Calculated properties

Within r2SCAN+rVV10//rev-vdW-DF2, deposition of solid Mo from gaseous MoI₄ and HCHO by MoI₄ + 2 HCHO → Mo + 2 CO + 4 HI, with all other species gaseous (remark: this method missed its lab check, putting depositions too far uphill) is found to have a reaction energy without zero-point or thermal corrections of 2.27 eV, a reaction Gibbs energy at 200 °C with all gaseous species at partial pressures of 1 bar of 0.00 eV, a reaction Gibbs energy at 300 °C with all gaseous species at partial pressures of 1 bar of -0.38 eV and a reaction Gibbs energy at 400 °C with all gaseous species at partial pressures of 1 bar of -0.76 eV.

Within r2SCAN+rVV10//rev-vdW-DF2, the reaction Ru(acac)2(CO)2(g) + 18 O3(g) → Ru(s) + 12 CO2(g) + 7 H2(g) + 18 O2(g) (acac: acetylacetonate) (remark: this method missed its lab check, putting depositions too far uphill) is found to have a reaction energy without zero-point or thermal corrections of -65.50 eV, a reaction Gibbs energy at 200 °C with all gaseous species at partial pressures of 1 bar of -78.06 eV, a reaction Gibbs energy at 300 °C with all gaseous species at partial pressures of 1 bar of -80.45 eV and a reaction Gibbs energy at 400 °C with all gaseous species at partial pressures of 1 bar of -82.82 eV.